Computed values

Formula; Symmetry; Case; Functional; Remark; Result
BeAg2I4; I-42m; -; GFN1-xTB (tight binding); -; bulk modulus B 16 GPa
In3Ga5Se5S3; P3m1; +0.75% biaxial strain in the (0001) plane; r2SCAN+D3(BJ); without LO-TO splitting; highest optical phonon frequency at Γ 316 cm^-1
yttrium nitride; P63/mmc; +4.5% shear, axes [1-100] and [11-20]; PET-MAD-S 1.6 (machine-learned potential); -; "E_strain 2.248 meV per atom; shearing stress 0.951 GPa"
SrCuFeB2; I-4m2; -; HISS; -; theoretical band gap 0.00 eV
Sc4PSe3; Pm-3m; +2% biaxial strain parallel to (111), zero out-of-plane strain; HSE03; without LO-TO splitting; highest optical phonon frequency at Γ 271 cm^-1
Y2NBi; P4/nmm; -; GGA-PBEsol; -; bulk modulus B 77 GPa
AgNCO; Cmcm; -; MACE-MPA-0+D3(BJ) (machine-learned potential); doubtful: it relaxed to a cell whose proportions differ from the given one's by over 8%; E_form 0.26 eV/atom
Na3WO3F3; R3; uniaxially strained by +2.4% along [0001], zero transverse strain; GGA-PBEsol; -; "lowest zone-center optical phonon frequency (negative if imaginary) 122.4 cm^-1; direction-averaged optical dielectric constant 2.462; polarization-averaged long-wavelength refractive index 1.569; refractive index difference ne − no -0.083"
AlTi5; P-6m2; at 10 GPa; r2SCAN meta-GGA; -; "cell parameter a 2.851 angstrom; unit-cell edge length c 13.53 angstrom; mass density 4.646 g cm⁻³; mean NN distance 2.784 angstrom; mean distance d_avg of the 12 nearest atoms from the Al site 2.818 angstrom"
gallium niobate; C2/m; -1.5% (001) biaxial strain; WC; -; theoretical smallest direct gap 3.833 eV
Zr2TiFe3; R-3m; -; GGA-PBEsol; -; lowest zone-center optical phonon frequency (negative if imaginary) 133.7 cm^-1
ordered Ba0.5Sr0.5Ge2As2; P2/m; -; vdW-DF3-opt1; -; E_form -0.45 eV/atom